DFT results

According to PW91, Mo (space group Im-3m) has a mean density of states in a window of roughly ±0.2 eV centred on E$_F$ of 0.632 states/eV per atom and an average band velocity magnitude at E$_F$ of 7.863 10⁵ m/s.

According to DFT (PBEsol), cubic Cs (cesium) (space group Im$\bar{3}$m, #229) (-2.4% uniaxial deformation along [001]) has a mean density of states in a window of roughly ±0.2 eV centred on E$_F$ of 1.280 states/eV per atom and an average band velocity magnitude at E$_F$ of 5.323 10⁵ m/s.

According to DFT (PBE), tetragonal calcium manganese iron phosphide (CaMnFeP$_2$) (space group I$\bar{4}$m2, #119) has a mean density of states in a window of roughly ±0.2 eV centred on E$_F$ of 0.862 states/eV per atom.

According to DFT-LDA, trigonal SnMoSSe$_3$ (space group P3m1, #156) has a mean density of states in a window of roughly ±0.2 eV centred on E$_F$ of 0.231 states/eV per atom.

At the DFT (PBE) level, SiAl6 (space group C2/m) (remark: doubtful: the k-mesh, or the interpolation on it, may be too coarse) shows a mean density of states in a window of roughly ±0.2 eV centred on E$_F$ of 0.389 states/eV per atom.

At the rev-vdW-DF2 level, hexagonal FeVN$_2$Cl$_2$ (space group P$\bar{6}$m2, #187) shows a mean density of states in a window of roughly ±0.2 eV centred on E$_F$ of 0.444 states/eV per atom, a spin polarisation of the electronic states near the Fermi level of 17.61 % and a largest single-site spin moment (m$_{max}$) of 3.401 μ_B.

At the r2SCAN meta-GGA level, SiSn (space group P3m1) (+3% biaxial strain in the (0001) plane) shows a mean density of states in a window of roughly ±0.2 eV centred on E$_F$ of 0.110 states/eV per atom.

According to WC, tetragonal cobalt nickel silicide (Co$_2$NiSi$_6$) (space group I4/mmm, #139) (+2% uniaxial deformation along [110]) has a mean density of states in a window of roughly ±0.2 eV centred on E$_F$ of 0.254 states/eV per atom.

According to DFT-LDA, shandite-type Rh$_3$Pb$_2$S$_2$ (+2% biaxial strain parallel to (0001)) has a mean density of states in a window of roughly ±0.2 eV centred on E$_F$ of 0.573 states/eV per atom, an E(ε) − E(0) of 9.988 meV/atom and a half-trace of the in-plane stress tensor (compression negative) of 3.844 GPa.

At the DFT-LDA level, orthorhombic vanadium manganese aluminum boride (VMnAl$_2$B$_2$) (space group Amm2, #38) (+2% biaxial strain parallel to (001)) shows a mean density of states in a window of roughly ±0.2 eV centred on E$_F$ of 0.378 states/eV per atom, a spin polarisation of the electronic states near the Fermi level of 11.25 % and a largest single-site spin moment (m$_{max}$) of 1.337 μ_B.

At the WC level, trigonal InAgCu$_2$ intermetallic (space group P$\bar{3}$m1, #164) (remark: doubtful) shows a mean density of states in a window of roughly ±0.2 eV centred on E$_F$ of 0.296 states/eV per atom.

According to DFT (PBEsol), monoclinic ordered NiSi$_{0.75}$Ge$_{0.25}$ (space group Pm, #6) ((010)-plane biaxial strain: -2.25%, cell clamped out of plane) has a mean density of states in a window of roughly ±0.2 eV centred on E$_F$ of 0.267 states/eV per atom.